Computed values

## Ir2NiCu (P-6m2)
PBE results
mean Fermi velocity: 2.255 10⁵ m/s
spin polarisation near the Fermi level: -15.11 %
Drude plasma energy (mean over directions): 5.136 eV
Drude plasma energy (in the basal plane): 5.881 eV
Drude plasma energy (along c): 3.155 eV
resistivity times mean free path, ρλ (mean over directions): 7.333 10⁻¹⁶ Ω m²